Simulation summary

Q: What does r2SCAN+rVV10 give for In7Te10 (space group R32, rhombohedral) (at a temperature of 300 K)?
A: The 50% thermal conductivity accumulation frequency is 12 cm-1 and the 90% thermal conductivity accumulation frequency is 38 cm-1.

Task: estimate the r2SCAN and r2SCAN+rVV10 result for Pd3Cs2Se4 (space group Fmmm, orthorhombic).
Answer: highest infrared-active longitudinal optical mode frequency 249 cm-1

Q: What does HSE06 + SOC give for free carriers (electrons) in KSbP2S6 (space group P21, monoclinic)?
A: The Seebeck coefficient (1e+18 cm⁻³ doping, 600 K) is -706 μV K⁻¹, the Seebeck coefficient (1e+19 cm⁻³ doping, 600 K) is -508 μV K⁻¹, the Seebeck coefficient (1e+20 cm⁻³ doping, 600 K) is -310 μV K⁻¹ and the Seebeck coefficient (1e+21 cm⁻³ doping, 600 K) is -115 μV K⁻¹.

Task: estimate the DFT-r2SCAN result for Cu2SrBaSe2F2 (space group P4mm, tetragonal) (remark: signs depend on the cell's orientation).
Answer: frequency-doubling coefficient d31 -5.38 pm/V and frequency-doubling coefficient d33 -0.10 pm/V

Q: What does r2SCAN + SOC give for free carriers (electrons) in MoLu2O6 (space group C2/c, monoclinic) (remark: The electrons are so heavy that they may hop rather than move in bands, which the calculation assumes)?
A: The maximum PF/τ at 300 K is 2.9 ×10¹⁰ W/(m K² s), the maximum PF/τ at 600 K is 2.9 ×10¹⁰ W/(m K² s) and the maximum PF/τ at 900 K is 2.8 ×10¹⁰ W/(m K² s).

Q: What does HSE06 + SOC give for p-type conduction in ZnSiP (space group C2/m, monoclinic)?
A: The Seebeck coefficient (1e+18 cm⁻³ doping, 600 K) is 225 μV K⁻¹, the Seebeck coefficient (1e+19 cm⁻³ doping, 600 K) is 280 μV K⁻¹ and the Seebeck coefficient (1e+20 cm⁻³ doping, 600 K) is 120 μV K⁻¹.

Task: estimate the DFT-r2SCAN result for SrMg3C4O12 (space group R32, rhombohedral).
Answer: C–O nearest-neighbor distance 1.27 angstrom, Mg–O nearest-neighbor distance 2.02 angstrom and Sr–O nearest-neighbor distance 2.49 angstrom

Task: estimate the DFT-r2SCAN result for AlGeO3 (space group P-31m, trigonal) (at a temperature of 600 K).
Answer: 50% thermal conductivity accumulation frequency 80 cm-1 and 90% thermal conductivity accumulation frequency 238 cm-1

Task: estimate the r2SCAN + SOC result for p-type conduction in Mg2Y3Sb3O14 (space group R-3m, rhombohedral).
Answer: Seebeck coefficient (1e+18 cm⁻³ doping, 900 K) 827 μV K⁻¹, Seebeck coefficient (1e+19 cm⁻³ doping, 900 K) 629 μV K⁻¹, Seebeck coefficient (1e+20 cm⁻³ doping, 900 K) 430 μV K⁻¹ and Seebeck coefficient (1e+21 cm⁻³ doping, 900 K) 231 μV K⁻¹

Q: What does r2SCAN+rVV10 give for NiC6N2H4Br2 (space group Pmc21, orthorhombic)?
A: The ΔEf is -0.1 eV atom⁻¹.

Task: estimate the PBEsol+U result for ilmenite-type MnGeO3.
Answer: frequency of the most intense IR-active phonon 453 cm-1, infrared intensity IIR of the strongest IR-active phonon 1472 km/mol, sum of infrared (IR) band intensities 3522 km/mol and highest infrared-active longitudinal optical mode frequency 677 cm-1

Task: estimate the r2SCAN+U result for VTa2Mg2O8 (space group C2/c, monoclinic).
Answer: vibrational free energy at 50 K 71 meV/atom, vibrational free energy at 100 K 70 meV/atom, vibrational free energy at 200 K 62 meV/atom, vibrational free energy at 298 K 48 meV/atom, vibrational free energy at 600 K -32 meV/atom and vibrational free energy at 1000 K -193 meV/atom